Within hybrid DFT (HSE06), KSrBi [P4/nmm, No. 129] is found to have a calculated band gap of 1.17 eV.
A two-dimensional crystal of W2S3Te [Cm, No. 8] (3 monolayers) was studied in rVV10, where its calculated band gap equals 0.00 eV.
The (010) face of Sr3SeTe2 [Immm, No. 71] (13.0 Å thick layer) was studied in HSEsol, where its calculated smallest direct gap equals 2.562 eV.
Within DFT (PBEsol), the (001) surface of LiO2 [Pa-3] (4.8 Å film) is found to have a density of states within about 0.2 eV of the Fermi level of 0.911 states/eV per atom.